With r2SCAN+D3(BJ), we obtain for a neutral missing Al atom (V_Al) (site 2 of 4) in trigonal InAl2P3 [P3m1] (48-atom cell, chemical potentials of the pure elements) a formation energy of 5.24 eV. Calculations on a neutral native Ti interstitial (Ti_i) in monoclinic Ti3SiO8 [Cm] (36-atom cell, chemical potentials of the pure elements) with r2SCAN yield a formation energy of -0.48 eV. With HSE06, we obtain for a neutral Sn-on-Au antisite in Zr6AuSn [Pm-3] (32-atom cell, from the pure elements) (remark: doubtful: it includes the strain energy of another functional's geometry) a formation energy of -0.08 eV. With HSE06, we obtain for a neutral missing W atom (V_W) (site 2 of 2) in orthorhombic TiNbW2N4 [Amm2] (24-atom cell, chemical potentials of the pure elements) (remark: doubtful: it includes the strain energy of another functional's geometry) a formation energy of 0.56 eV. Calculations on a neutral missing C atom (V_C) (site 1 of 2) in hexagonal Zr4AlC3 [P63/mmc] (48-atom cell, chemical potentials of the pure elements) with HSE06 (remark: doubtful: it includes the strain energy of another functional's geometry) yield a formation energy of 1.82 eV. With PBEsol, we obtain for a neutral H interstitial (H_i) in rhombohedral Zr3C2 [R-3m] (C-rich limit, 35-atom supercell) a formation energy of -0.94 eV. Calculations on a neutral Ga-on-In antisite in InGa3Sb4 [P3m1] (32-atom cell, from the pure elements) with r2SCAN yield a formation energy of -0.09 eV. With r2SCAN, we obtain for a neutral missing Mg atom (V_Mg) in tetragonal Mg2Sc2Cu [I4/mmm] (25-atom cell, chemical potentials of the pure elements) a formation energy of 1.41 eV.